Computed values

solid Al(C17H30N3)(Me)2 (C17H30N3 has SMILES C1CCC(N=C([N-]C2CCCCC2)N2CCCC2)CC1), molecular crystal, space group Pbcn, 4 formula units per primitive cell by r²SCAN+rVV10//rev-vdW-DF2 (remark: the same calculation in rev-vdW-DF2 missed its lab check on differences between like compounds) -> magnitude of the static lattice energy (vibrations neglected) 147.0 kJ/mol, molar enthalpy of sublimation at T = 298 K, taken as the electronic sublimation energy minus 2RT 142.0 kJ/mol
Si(100)-(2×1), with one NH2 and one H on each dimer, and every NH2 on the same side of the row, butanethiol adsorbed, 1.18 nm² cell by r²SCAN+rVV10 -> shortest distance from the molecule's S to the surface's H 2.74 Å
TiN(001)/a-ZrO$_2$/TiN(001) stack with 5.2 extra O atoms per nm², added O atom (bonded to 2 Ti at 1.99 to 2.00 Å and 2 Zr at 2.20 to 2.67 Å; 1.9 Å into the amorphous ZrO2 from the electrode's outer plane) at interstitial O (1.9 Å into the amorphous ZrO2 from the electrode's outer plane) in a stack by LAK ΔSCF on r²SCAN geometries (remark: atoms' shifts narrowly missed their lab check; one small model of the interface; includes a wider rearrangement of the stack; the oxide's binding energies are probably too high) -> O 1s core-level binding energy referenced to E$_F$ and calibrated against one experimental peak 529.59 eV
a-In-Zn-O (cation ratio In:Zn = 2:1), In atom (bonded to 6 O; 3.49 Å from the defect) at an O vacancy holding two H (charge +2; as one H on metal and a hydroxyl; the missing O was bonded to 4 In; nearest metals In at 2.1 Å, In at 2.2 Å, In at 2.7 Å, In at 3.1 Å and In at 3.5 Å) by HSE06 on r²SCAN geometries (remark: such values missed their lab check, which had only other elements; a learned potential made the glass) -> ¹¹⁵In NQCC (C_Q) -177 MHz
clean Ir(111), surface Ir atom (bonded to 9 Ir, and to O of the adsorbate; 0.1 Å above the adsorbate-free surface's top heavy atom; one of 3 alike) beside adsorbed atomic O, surface concentration Γ = 0.98 nm⁻² by r²SCAN+rVV10 -> lower end of the Ir–Ir bond-length range 2.67 Å, Ir-Ir bond length (max) 2.78 Å, Ir–O bond length to the adsorbate 2.03 Å
dehydrated amorphous SiO$_2$ surface exposing strained silicon atoms and bearing 1.4 free OH groups per square nanometer, Cl atom (in Cl3Si; bonded to Si; accepting an H bond from O; one of 3 alike) of reacted SiCl4 (split into Cl3Si (on O) and Cl (on Si)), surface concentration Γ = 0.69 nm⁻² by PBEsol ΔSCF on r²SCAN+rVV10 geometries (remark: its lab check passed, but had no case like this; one small patch, and a learned potential made the glass; the surface is metastable, as it has a lower form; other products may be lower) -> Cl 2p3/2 XPS peak position on a binding-energy scale zeroed at the adsorbate-free surface's vacuum level and calibrated with one measured line 206.12 eV
Al2O3 on Ga-terminated GaAs(001), O atom (bonded to 4 Al at 1.82 to 1.94 Å; 5.8 Å into the amorphous Al2O3 from the interface) in a stack by HSE06 ΔSCF (remark: atoms' shifts narrowly missed their lab check; one small model of the interface) -> O 1s binding energy shift relative to the average inside the amorphous Al$_2$O$_3$ 0.64 eV
amorphous InGaZnO4 of low density (4.75 g/cm³), O atom (bonded to 1 In, 1 Ga and 1 Zn at 1.88 to 2.07 Å), defect-free, quenched sample 8 by HSE06 on r²SCAN geometries (remark: such values missed their lab check; a learned potential made the glass) -> C_Q(¹⁷O) 5.54 MHz
monoclinic ZrO2 (P21/c), interstitial H next to interstitial O, charge -1, C1 symmetry by RPBE at r²SCAN's lattice -> d(H···O) from the defect H to the closest acceptor it faces 1.948 Å, d(O–H) at the defect 0.972 Å
Al$_3$Ni$_2$ (#164), off-center substitutional H at the Al site, crystallographic position 2d, occupied by Al in the ideal crystal by DFT-PBEsol (remark: not checked against measurements) -> formation energy relative to the most stable H site in the extreme Ni-rich limit, where a native defect has zero formation energy 1.86 eV, formation energy relative to the most stable H site in the extreme Al-rich limit, where a native defect has zero formation energy 2.47 eV, formation energy relative to the most stable H site, at the midpoint of the chemical potential range 2.16 eV
4H-SiC (P63mc), interstitial Ag, net spin 1 μB at charge 0 and 0 μB at charge -1, in a metastable form at charge -1 by HISS (remark: one charge is never the lowest (negative U); such values missed their lab check) -> vertical luminescence energy for conduction-band electron capture, initial defect charge 0 0.21 eV, vertical electron photoionization energy of the defect in charge state -1 1.28 eV, E$_{em}$ for hole capture at q = -1 (vertical, if radiative) 2.41 eV, vertical optical transition energy for hole ionization at q = 0 3.47 eV
a-In–Ga–Zn–O with cation ratio In:Ga:Zn = 2:3:1, In atom (neighbours O at 2.01, 2.02, 2.11 and 2.16 Å; nearest metal Ga at 3.34 Å; 4.11 Å from the defect) at an O vacancy (charge +1; the missing O was bonded to 1 In and 2 Ga; nearest metals Ga at 1.7 Å, In at 2.1 Å, Ga at 2.3 Å, Ga at 3.2 Å and Ga at 3.7 Å) by HSE06 on r²SCAN geometries (remark: not checked against measurements; a learned potential made the glass; this method's Ga and In couplings were 30 to 70% too small in two measured radicals; the isotropic part lacks core polarization; this form is never the stable one in HSE06) -> A$_{iso}$(¹¹⁵In) 64.5 MHz, ¹¹⁵In HFCC (smallest-magnitude principal component) 62.9 MHz, middle eigenvalue of the In-115 hyperfine matrix (ordered by magnitude) 63.2 MHz, largest-magnitude eigenvalue of the In-115 hyperfine matrix 67.4 MHz